With GGA-PBEsol, we obtain for Ba2ZrTiN4 (P4mm) a K0 of 110 GPa.